DFT results

At the optB88-vdW//rev-vdW-DF2 level, BNB(a) → BN(a) + B(a) on the Ru(0001) facet (remark: not checked against measurements) shows an energy change of the surface reaction, each species adsorbed on its own of 0.65 eV. At the DFT-r2SCAN level, an O atom (bonded to 2 In and 1 Ga; to 2 In and 2 Ga without the defect; 3.73 Å from the defect) at an O vacancy holding two H (charge +2; as one H on metal and a hydroxyl; the missing O was bonded to 2 In, 1 Ga and 1 Zn; nearest metals In at 2.0 Å, Zn at 2.1 Å, Ga at 2.3 Å, In at 2.8 Å and Zn at 3.2 Å) in amorphous-phase InGaZnO$_4$ (remark: such values missed their lab check; a learned potential made the glass) shows a nuclear quadrupole coupling constant C_Q of ¹⁷O of 3.06 MHz and an asymmetry parameter η of the electric field gradient tensor of 0.40. At the rev-vdW-DF2//r2SCAN+rVV10 level, MoO2Cl2 adsorbed on a full inhibitor layer of butyltrihydroxysilane (bound by Si(nBu)(OH)3 + H* → SiC4H11O2* + H2O; 2.8 per nm²), less one molecule per cell, on amorphous SiO$_2$ with 4.1 OH per 100 Å² of surface (cell footprint 1.45 nm²) (remark: not checked against measurements; one patch of a glass that a learned potential made; the slab has a lower form) shows a ΔE$_{ads}$ for the molecularly adsorbed state (negative = stable) of -0.76 eV. At the HSE06 on r2SCAN+rVV10 geometries level, Gd,Nb-codoped polar orthorhombic ZrO$_2$ (Pca2₁) with 12.5% Gd and 12.5% Nb on the cation sites (stress-free, single Zr$_{24}$Gd$_4$Nb$_4$O$_{64}$ special quasirandom structure, collective polarization reversal through the Pbcm intermediate with oxygen crossing the cation planes) (remark: 4f levels left out) shows a computed E$_g$ (at the transition state) of 4.55 eV. At the RPBE//rev-vdW-DF2 level, the Al(CH$_3$)$_3$* fragmentation step giving Al(CH$_3$)$_2$* + CH$_3$* on an Mo(321) slab (remark: no saddle was found on the path) shows a maximum energy along the proposed reaction path, relative to the adsorbed reactant of 0.11 eV and a top of the proposed energy profile, with the gas-phase reactant as the zero of energy of -1.18 eV. According to HSE06 on r2SCAN geometries, an O atom (bonded to 1 Ga and 2 Zn; 3.32 Å from the defect) at an O vacancy holding one H (charge -1; as H on metal; the missing O was bonded to 4 Zn; nearest metals Zn at 1.6 Å, Zn at 1.8 Å, Zn at 1.9 Å, Zn at 2.1 Å and Zn at 2.9 Å) in amorphous oxide of Ga and Zn in the atomic ratio 1:2 (remark: such values missed their lab check; a learned potential made the glass; it may ionize in a larger cell; metals trap two of the electrons, and in HSE06 such forms are almost never as stable as charge +1) has a nuclear quadrupole coupling constant C_Q of ¹⁷O of 5.63 MHz. At the r2SCAN+rVV10 level, the reaction C5HF6O2* + H* → Hhfac at a full inhibitor layer of hexafluoroacetylacetone (enol) (bound by Hhfac + OH* → C5HO2F6* + H2O; 2.5 per nm²) on amorphous HfO$_2$ with 6.7 OH per 100 Å² of surface (cell footprint 1.19 nm²) (remark: this method missed its lab check on layers' densities and losses; one patch of a glass that a learned potential made) shows a ΔE‡ of 1.75 eV, a reaction energy ΔE, products in the adsorbed state of 1.73 eV, a reaction energy to the separated products of 2.43 eV and an energy required to desorb the gaseous product of 0.70 eV. At the rev-vdW-DF2//r2SCAN+rVV10 level, a full inhibitor layer of butanal (bound by butanal + H* → C4H9O*) on Si(100)-(2×1), with one H on each dimer atom (1.18 nm² cell, 6.8 molecules per nm²) (remark: r2SCAN+rVV10 missed its lab check on layers' densities and losses; this layer may not form) shows an average reaction energy per molecule of -1.71 eV and a reaction energy of putting back the most weakly held molecule of -1.55 eV.